Computed values

According to SevenNet-l3i5 (machine-learned potential), TiPtO4 (space group I41md) has a wavenumber of the lowest-lying optical phonon at the Brillouin zone centre (negative if imaginary) of 95.92 cm^-1. According to evGW0@r2SCAN, Sn2TiS3Se3 (space group P3m1) (under 2 GPa pressure) has a theoretical band-gap energy of 1.24 eV. According to SevenNet-0 (machine-learned potential), Co2NiSi3P6 (space group C2) (-1.2% biaxial strain in the (010) plane) (remark: doubtful: it relaxed to a cell whose proportions differ from the given one's by over 8%; without LO-TO splitting) has a top zone-centre optical mode of 457 cm^-1. At the PET-OMAD-S (machine-learned potential) level, CdZn2S3 (space group I-4m2) ((001)-plane biaxial strain: +2.25%) shows a volume per atom of 21.3 Å³/atom.